We ran RPBE//rev-vdW-DF2 on splitting of chemisorbed or physisorbed Si(CH3)3 into Si(CH3)2* + CH3* on aluminum-terminated θ-CuAl2(001) (remark: not checked against measurements) and found that its reaction energy at infinite separation of the adsorbed species is -0.05 eV. When the etch step *CoI + *I → CoI2(g) (the Co is an adatom, and takes I from the terrace) on Co(0001) with its terrace covered by 1.2 I per nm² (lateral cell area of 0.84 nm²) is calculated with RPBE//r2SCAN+rVV10 (remark: not checked against measurements), the ΔE to the adsorbed final state, prior to desorption is 0.02 eV and the ΔEr to the lowest-energy adsorbed product found is -0.12 eV. We ran rev-vdW-DF2//r2SCAN+rVV10 on the reaction HfI4 → HfI4* (between the inhibitors) at a full inhibitor layer of ethanol (bound by EtOH → C2H5O* + ½ H2; 5.7 per nm²), less one molecule per cell, on clean ruthenium (0001) surface (lateral cell area: 1.57 nm²) (remark: not checked against measurements; the inhibitors move aside, over an unknown barrier) and found that its E(adsorbed products) − E(separated reactants) is -2.96 eV. We ran optB88-vdW//r2SCAN+rVV10 on the reaction O-H* + MoCl5 → O-MoCl4* + HCl on amorphous HfO2 surface bearing 6.7 OH groups per nm² (lateral cell area: 1.19 nm²) (remark: not checked against measurements; one patch of a glass that a learned potential made; other bonds change too) and found that its E(adsorbed products) − E(separated reactants) is -2.12 eV, its net reaction energy with reactants and products at infinite separation is -1.49 eV and its desorption energy of the gaseous by-product is 0.63 eV.